Computed values

| compound | system | method | remark | result |
|---|---|---|---|---|
| interfacial Ge at coincident Mo(001)/TiN(001) | substituting on the most compressed Mo site, one solute atom per 0.79 nm², matched at 8:9 surface cells, rotated by 45°, TiN strained by -0.7% and -0.7% | DFT-r2SCAN | not checked against measurements; an idealized interface, with no sites tried inside the TiN | solute segregation energy, referenced to a substitutional site in bulk Mo (negative values favour segregation) -0.09 eV |
| Cu at the Mo(110)/TaN(0001) coincidence interface with Ta-terminated WC-type TaN | substituting on the most open Mo site, one solute atom per 1.05 nm², matched at 15:14 surface cells, rotated by 0.4°, TaN strained by 1.4% and -0.7% | DFT-r2SCAN | not checked against measurements; an idealized interface, with no sites tried inside the TaN | solute segregation energy, referenced to a substitutional site in bulk Mo (negative values favour segregation) -0.06 eV |
| S at the Σ3 (112)[11̄0] symmetric tilt grain boundary of bcc Mo | substituting for Mo 1.4 Å from the boundary plane, one solute atom per 0.73 nm² | DFT-r2SCAN | this method missed its lab check | solute segregation energy, referenced to a substitutional site in bulk Mo (negative values favour segregation) -0.66 eV |
| interfacial Sn in the Mo(110)/Si₃N₄(0001) coincidence interface (beta polymorph of Si₃N₄) | one solute atom per 1.05 nm², matched at 15:2 surface cells, rotated by 19.5°, Si3N4 strained by 3.6% and 1.5% | RPBE | not checked against measurements; an idealized interface, with no sites tried inside the Si3N4 | solute segregation energy to the lowest-energy site from a substitutional site in bulk Mo (negative if bound) -1.11 eV |